wz-AlN:Mg,Ti with 8.33% Mg and 8.33% Ti as percentages of all cation sites, (0001) epitaxial film, -1% biaxial strain, alloy modeled by one Al$_{40}$Mg$_4$Ti$_4$N$_{48}$ SQS
functional: r2SCAN+rVV10
remark: not checked against measurements
low-frequency dielectric constant for E ⊥ c, clamped cell: 8.40
ε$_∥$(0) for E ∥ c at fixed strain: 10.59